A surface Al atom (bonded to 6 Ru and 4 Al, and to Cl of the adsorbate; level with the adsorbate-free surface's top heavy atom) beside reacted AlMeCl2 (split into CH3AlCl (on Ru) and Cl (on Al and Ru)) on bare RuAl(110) (coverage 1.00 per nm²) was studied in r²SCAN+rVV10 (remark: other products may be lower), where its smallest bond length d(Al–Ru) equals 2.52 Å, its maximum bond distance r_max(Al–Ru) equals 2.68 Å, its minimum Al–Al bond length equals 2.85 Å, its maximum bond distance r_max(Al–Al) equals 3.01 Å and its r(Al_surf–Cl_ads) equals 2.43 Å.